Simulation summary

Formula, Space group, Method, Result
NbLiSe3, "R3c, #161", r²SCAN, atomic volume 22 A^3/atom
Al3CuMg3Si2, "P-62m, #189", r²SCAN, electrical resistivity at 300 K 20 μΩ cm